Computed values

Zr3TiS8 (space group P-43m, #215) by r²SCAN (remark: doubtful) -> hole mass (harmonic mean over directions) 0.798 m_e
C2N2S2Se (space group Pnma, #62), pressurized to 0.5 GPa by r²SCAN+D3(BJ) -> hole mass (harmonic mean over directions) 2.072 m_e
C6H16B2Cl4N2 (space group P-1) by rVV10 (remark: doubtful) -> hole mass (harmonic mean over directions) 3.121 m_e
BiSbSe3 (space group P21/m, #11) by GGA-PBEsol (remark: doubtful) -> hole mass (harmonic mean over directions) 0.404 m_e
SnF4 (space group C2/c), at 4 GPa by HISS (remark: doubtful) -> hole mass (harmonic mean over directions) 2.487 m_e
TiBi2RuO6 (space group R3) by rev-vdW-DF2+U -> hole mass (harmonic mean over directions) 1.676 m_e
CdPb4S5 (space group I4/mmm, #139) by r²SCAN -> hole mass (harmonic mean over directions) 0.257 m_e
delta-vanadyl phosphate by GGA-PBEsol -> hole mass (harmonic mean over directions) 3.880 m_e
Mg2Cd2ZnS5 (space group Imm2, #44) by r²SCAN -> hole mass (harmonic mean over directions) 0.595 m_e, median energy of the optical transitions 6.878 eV
Tl5Br4I (space group C2/m, #12), ε_biax = +3% in the (001) plane, all other strains zero by GGA-PBEsol (remark: doubtful) -> hole mass (harmonic mean over directions) 0.404 m_e
Ba3Sc2Cu2O5S2 (space group I4/mmm, #139), (110) in-plane biaxial strain of +0.5% by r²SCAN -> hole mass (harmonic mean over directions) 1.310 m_e, energy relative to the unstrained cell 0.345 meV/atom, mean in-plane stress, positive in tension 0.883 GPa
SrTaH7 (space group P21/m), at 9 GPa by GGA-PBEsol -> hole mass (harmonic mean over directions) 0.424 m_e
Sr3HfMn2O9 (space group P-3m1, #164) by TASK -> hole mass (harmonic mean over directions) 1.315 m_e, largest spin moment on one atom 2.981 μB
germanium diselenide (space group Fdd2, #43) by GGA-PBEsol -> hole mass (harmonic mean over directions) 3.236 m_e
nitrous oxide (space group Pnma, #62), shear strain of +3.38% between the [001] and [100] directions by rev-vdW-DF2 (remark: doubtful) -> hole mass (harmonic mean over directions) 7.758 m_e
ZnSc4As4S (space group R3m) by EV93 -> hole mass (harmonic mean over directions) 2.400 m_e